Computed values

We ran DFT (LDA) on MoW2VS8 (Pmm2, orthorhombic) (remark: doubtful: it includes the strain energy of another functional's geometry) and found that its ΔE_mix vs. Pmm2 W3VS8 and Pmm2 Mo3VS8 is -1.265 meV per atom.